Calculated properties

At the r²SCAN level, a (110) slab of intermetallic TaMn (about 13 Å thick, with Fe for the outermost Mn) shows an average DOS within approximately ±0.2 eV of the Fermi level of 0.471 states/eV per atom. At the r²SCAN level, ordered Ge0.5Si0.5O2 in P-421m, No. 113 shows a calculated widest band gap in the vicinity of the Fermi level of 3.887 eV and a calculated electronic gap between occupied and empty levels of 3.887 eV.